Compound; Symmetry; System; Functional; Remark; Result; expt.
CdSnO3; C2/m; -; PBEsol; -; electron band mass 0.18 m_0; -
ordered Ge0.2Si0.8; Cm; In at the Ge position (In_{Ge}) (site 2 of 2), sublattice concentration 1/6; PBE; -; "calculated width of the largest electronic gap close to EF 0.464 eV; calculated HOMO-LUMO gap 0.000 eV"; Ge0.2Si0.8 (alloy, amorphous): optical gap 1.62 eV (film, hydrogenated (a-Si1-xGex:H), glow discharge)
Hf3ZrO8; Amm2; neutral O vacancy (site 3 of 6), 24-atom cell, from the pure elements; SevenNet-l3i5 (machine-learned potential); -; ΔEf 6.06 eV; -
SnGe; F-43m; (110) surface, 8.6 Å film, hydrogen-capped; AM05; doubtful; calculated bandgap energy 0.00 eV; -
Ba3Mn2O8; R-3m; neutral O vacancy (5-fold site), 26-atom cell; r2SCAN; -; "mean outward NN displacement Δr around the defect 0.850 Å; largest displacement of a host atom 0.851 Å"; -
lautite (CuAsS); Pnma; (010) surface, 5.6 Å film; RPBE; -; E_vac − E_VBM 4.83 eV; -
Re3MoO12; Im-3m; neutral O vacancy (V_{O}) (next to 1 Mo and 1 Re), 32 atoms/cell; LDA; -; "mean outward NN displacement Δr around the defect 0.079 Å; largest displacement of a host atom 0.088 Å"; -
Mo2GaC MAX phase; P63/mmc; under +1.2% of biaxial strain in the (0001) plane (on the ordered crystal's own axes); PBEsol; -; "a 3.068 Å; c-axis lattice parameter 12.91 Å"; unstrained Mo2GaC (MAX phase, P63/mmc): a = 3.01, c = 13.18 Å
InAuSb2; R3m; (11-20) surface, 9.0 Å film; PBEsol; -; WF 4.58 eV; -
PbBi; P21/m; -; PBEsol; -; shortest interatomic distance 3.189 Å; -
HfSSe; C2/m; sheet, 2 layers; HSE06@PBE; -; calculated bandgap energy 1.31 eV; -
(010) In3PSb2 surface; Imm2; t_film = 20.1 Å; HSE03; -; E_vac − E_VBM 4.80 eV; -
Zr2SnPtS8; C2/m; sheet, 1 layer; PBE0@PBE; -; E_vac − E_VBM 7.30 eV; -
AlGaMgO4; R3m; neutral O vacancy (V_{O}) (next to 3 Ga), supercell size: 28 atoms, reference: pure elements; LDA; doubtful: it includes the strain energy of another functional's geometry; ΔEf 4.01 eV; -
2H-MoSe2; -; Nb at the Mo position (Nb_{Mo}), 12.5% Nb doping, +3% biaxial strain in the (0001) plane; PBE+D3(BJ); -; "a 3.377 Å; c-axis lattice parameter 12.48 Å; mean distance between the dopant and its 6 nearest neighbours 2.575 Å; volume change per atom -0.728 %"; -
TaSb3O8F4; Fmmm; -; SevenNet-0 (machine-learned potential); -; largest normal-mode wavenumber at the simulation cell's Brillouin-zone center 938.4 cm^-1; -
(010) W2MoGeSi5 surface; Cm; t_film = 4.6 Å; PBE; -; calculated bandgap energy 0.00 eV; -
HfMn3Fe3SiGe5; P2; -; PET-OMat-S (machine-learned potential); -; enthalpy of formation -0.29 eV/atom; -
(110) Cr2In surface; I4/mmm; t_film = 10.6 Å; SevenNet-l3i5 (machine-learned potential); -; γ_surf 1.60 J/m2; -
NaH6Al3Se2O14; R-3m; neutral O vacancy (V_{O}) (2-fold site), supercell size: 26 atoms, reference: pure elements; PBEsol; -; ΔEf 1.15 eV; -
(11-20) wurtzite SnC surface; P63mc; 7.1 Å slab, dangling bonds saturated with H; PBEsol; -; calculated bandgap energy 2.57 eV; -
Li4NaF5; I4/mmm; Zn substituting for Li (site 1 of 2), 1 in 20; r2SCAN; -; "net μ_spin per cell 1 Bohr magnetons; highest spin magnetic moment among all atomic sites 0.177 Bohr magnetons"; -
GeBi2Te4; -; two-dimensional (2D) nanosheet, with +1% equibiaxial strain applied in the sheet plane; PBE; -; E_vac − E_CBM 3.62 eV; -
ScInTa2O8; P2; -; r2SCAN; -; mean atomic volume 11.9 Å³ per atom; -